{"compound": "Mg5ZnO6", "space_group": "P31m", "system": "at 15 GPa", "method": "HSE06@PBE", "calculated band gap [eV]": 4.45}
{"compound": "CsP2Sc2", "space_group": "I4/mmm", "method": "GGA-PBEsol", "volume [Å³/atom]": 29.4}